Na$_{2}$CeCuF$_{8}$ in P$\bar{1}$ by r²SCAN+U → nearest-neighbour Cu–F distance 1.87 Å, nearest-neighbour Ce–F distance 2.14 Å, nearest-neighbour Na–F distance 2.26 Å
Rb3Hg2F9 in P-3m1 by r²SCAN → nearest-neighbour Hg–F distance 2.11 Å, nearest-neighbour Rb–F distance 3.04 Å
Na$_{2}$PbUTe$_{4}$ in P2/m by r²SCAN+rVV10 → nearest-neighbour U–Te distance 3.03 Å, nearest-neighbour Na–Te distance 3.17 Å, nearest-neighbour Pb–Te distance 3.21 Å
Na2PuBr2Cl4 in C2/m by r²SCAN+rVV10 → nearest-neighbour Pu–Cl distance 2.61 Å, nearest-neighbour Pu–Br distance 2.75 Å, nearest-neighbour Na–Cl distance 2.80 Å
CoPd$_{5}$Cu$_{2}$ in I4/mmm by r²SCAN → nearest-neighbour Co–Pd distance 2.67 Å, nearest-neighbour Pd–Cu distance 2.67 Å, shortest Pd–Pd bond length 2.67 Å
LaAgSb in P6$_{3}$/mmc by r²SCAN+rVV10 → nearest-neighbour Ag–Sb distance 2.83 Å, nearest-neighbour La–Ag distance 3.10 Å, nearest-neighbour La–Sb distance 3.31 Å
K$_{2}$U$_{3}$WO$_{12}$ in P$\bar{1}$ by r²SCAN+U → nearest-neighbour W–O distance 1.91 Å, nearest-neighbour U–O distance 2.02 Å, nearest-neighbour K–O distance 2.83 Å
RaAgF$_{6}$ in R$\bar{3}$m by r²SCAN → nearest-neighbour Ag–F distance 1.98 Å, nearest-neighbour Ra–F distance 2.87 Å
V$_{3}$Ru$_{2}$Rh in P4/mmm by r²SCAN → nearest-neighbour V–Ru distance 2.59 Å, nearest-neighbour V–Rh distance 2.63 Å
Cs$_{3}$Mn$_{2}$Cl$_{2}$F$_{5}$ in I4/mmm by r²SCAN+U → nearest-neighbour Mn–F distance 2.09 Å, nearest-neighbour Mn–Cl distance 2.51 Å, nearest-neighbour Cs–F distance 3.08 Å
Au8Zn2Sn in C2/m by r²SCAN → nearest-neighbour Au–Zn distance 2.66 Å, nearest-neighbour Au–Sn distance 2.80 Å
Ba$_{3}$InSb$_{3}$ in Cmce by r²SCAN+rVV10 → nearest-neighbour In–Sb distance 2.85 Å, nearest-neighbour Ba–In distance 3.45 Å, nearest-neighbour Ba–Sb distance 3.52 Å
EuAl$_{2}$AmO$_{6}$ in Imm2 by r²SCAN → nearest-neighbour Al–O distance 1.88 Å, nearest-neighbour Am–O distance 2.35 Å, nearest-neighbour Eu–O distance 2.36 Å
Cu$_{2}$MgMn$_{3}$O$_{8}$ in P4$_{3}$32 by r²SCAN+U → nearest-neighbour Mn–O distance 1.92 Å, nearest-neighbour Cu–O distance 1.98 Å, nearest-neighbour Mg–O distance 2.07 Å
C12H11BrO4S in P-1 by r²SCAN+rVV10 → nearest-neighbour C–H distance 1.08 Å, nearest-neighbour C–O distance 1.21 Å, shortest C–C bond length 1.36 Å, nearest-neighbour O–S distance 1.50 Å, nearest-neighbour C–Br distance 1.91 Å
TbTmCu$_{2}$O$_{2}$Se$_{2}$ in P4mm by r²SCAN → nearest-neighbour Tm–O distance 2.19 Å, nearest-neighbour Tb–O distance 2.25 Å, nearest-neighbour Cu–Se distance 2.49 Å
Zr$_{2}$MnZn in P4/mmm by r²SCAN → nearest-neighbour Zr–Mn distance 2.89 Å, nearest-neighbour Zr–Zn distance 2.90 Å
Y$_{3}$Au$_{2}$ in P4/mbm by r²SCAN → nearest-neighbour Y–Au distance 3.03 Å
Co$_{3}$SnN in Fd$\bar{3}$m by r²SCAN → nearest-neighbour Co–N distance 1.87 Å, nearest-neighbour Co–Sn distance 2.56 Å
KHS$_{4}$ in P$\bar{1}$ by r²SCAN+rVV10 → nearest-neighbour H–S distance 1.37 Å, shortest S–S bond length 2.02 Å, nearest-neighbour K–S distance 3.19 Å
Cs2KPtO2 in Pnnm by r²SCAN+rVV10 → nearest-neighbour Pt–O distance 1.94 Å, nearest-neighbour K–O distance 2.81 Å, nearest-neighbour Cs–O distance 2.88 Å
BaIr2Ga3 in Cmcm by r²SCAN → nearest-neighbour Ir–Ga distance 2.50 Å, nearest-neighbour Ba–Ga distance 3.30 Å
K$_{3}$PuO$_{4}$(OH)$_{2}$·2H$_{2}$O in P2$_{1}$/c by r²SCAN → nearest-neighbour O–H distance 0.97 Å, nearest-neighbour Pu–O distance 1.86 Å, nearest-neighbour K–O distance 2.70 Å
Hf$_{2}$TiPt in P4/mmm by r²SCAN → nearest-neighbour Hf–Pt distance 2.88 Å, nearest-neighbour Hf–Ti distance 2.93 Å